1. Rb2K2AuBr2Cl (P2/m): PET-OMAD-S (machine-learned potential) shear modulus (Hill average) 7.16 GPa, Young's modulus (Hill average) 18.19 GPa, highest zone-centre vibration of the computed cell 123.5 cm⁻¹, energy of mixing from Rb4AuBr2Cl and K4AuBr2Cl in the P2/m structure 4.519 meV/atom, Poisson's ratio (Hill average) 0.271, longitudinal speed of sound in a polycrystal 2.508 km/s
2. tetragonal Zr₅C₂N₃ (I4/mmm): MACE-MPA-0 (machine-learned potential) shear modulus (Hill average) 163.7 GPa, Young's modulus (Hill average) 404.9 GPa, elastic constant C11 466.4 GPa, elastic constant C12 165.9 GPa, elastic constant C13 132.6 GPa, elastic constant C33 512.6 GPa
3. monoclinic Cs₂AuCuSe₂ (C2/m): PET-OMAD-S (machine-learned potential) shear modulus (Hill average) 6.50 GPa, Young's modulus (Hill average) 17.13 GPa, Poisson's ratio (Hill average) 0.318, longitudinal speed of sound in a polycrystal 2.170 km/s, transverse speed of sound in a polycrystal 1.120 km/s, elastic Debye temperature 112.5 K
4. Cd5S2Te3 (Imm2): PBEsol shear modulus (Hill average) 15.26 GPa, Young's modulus (Hill average) 41.30 GPa, Poisson's ratio (Hill average) 0.353, longitudinal speed of sound in a polycrystal 3.471 km/s, transverse speed of sound in a polycrystal 1.652 km/s
5. U4Sb4BiAs3 (I-42m): PET-OMat-S (machine-learned potential) shear modulus (Hill average) 34.08 GPa, Young's modulus (Hill average) 89.00 GPa, highest zone-centre vibration of the computed cell 161.4 cm⁻¹, energy of mixing from USbBi and USbAs in the P4/nmm structure 16.92 meV/atom, Poisson's ratio (Hill average) 0.306, longitudinal speed of sound in a polycrystal 3.450 km/s
6. orthorhombic Sc₂Ti₆AsP₃ (Amm2): PET-OMAD-S (machine-learned potential) shear modulus (Hill average) 69.21 GPa, Young's modulus (Hill average) 176.2 GPa, highest zone-centre vibration of the computed cell 386.6 cm⁻¹, energy of mixing from ScTi3As2 and ScTi3P2 in the I4mm structure 2.422 meV/atom, Poisson's ratio (Hill average) 0.273, longitudinal speed of sound in a polycrystal 6.742 km/s
7. tetragonal BaMg₂AuZn (I4mm): PET-OMat-S (machine-learned potential) shear modulus (Hill average) 12.97 GPa, Young's modulus (Hill average) 34.97 GPa, elastic constant C11 46.48 GPa, elastic constant C12 34.10 GPa, elastic constant C13 32.27 GPa, elastic constant C33 54.41 GPa
8. monoclinic Sr₂Sc₂Ag₂TeSe₅ (Cm): PET-OMat-S+D3(BJ) (machine-learned potential) shear modulus (Hill average) 27.38 GPa, Young's modulus (Hill average) 69.85 GPa, highest zone-centre vibration of the computed cell 231.3 cm⁻¹, energy of mixing from SrScAgTe3 and SrScAgSe3 in the Cmcm structure 0.107 meV/atom, Poisson's ratio (Hill average) 0.276, longitudinal speed of sound in a polycrystal 3.904 km/s
9. orthorhombic Ta₃NbGa₂ (Amm2): PET-OMAD-S (machine-learned potential) shear modulus (Hill average) 61.31 GPa, Young's modulus (Hill average) 164.2 GPa, highest zone-centre vibration of the computed cell 219.1 cm⁻¹, energy of mixing from Nb2Ga and Ta2Ga in the I4/mmm structure -3.256 meV/atom, Poisson's ratio (Hill average) 0.339, longitudinal speed of sound in a polycrystal 4.448 km/s
10. monoclinic indium monoselenide (C2/m): rev-vdW-DF2 shear modulus (Hill average) 13.35 GPa, Young's modulus (Hill average) 34.16 GPa, Poisson's ratio (Hill average) 0.279
11. tetragonal Ta₅W₄Zn (P4/mmm): SevenNet-l3i5 (machine-learned potential) shear modulus (Hill average) 58.13 GPa, Young's modulus (Hill average) 161.0 GPa, elastic constant C11 290.4 GPa, elastic constant C12 213.3 GPa, elastic constant C13 204.5 GPa, elastic constant C33 270.9 GPa
12. monoclinic Au₅Cu₂ (C2/c): PET-OMAD-S (machine-learned potential) shear modulus (Hill average) 29.51 GPa, Young's modulus (Hill average) 83.40 GPa, Poisson's ratio (Hill average) 0.413, longitudinal speed of sound in a polycrystal 3.422 km/s, transverse speed of sound in a polycrystal 1.317 km/s, elastic Debye temperature 178.3 K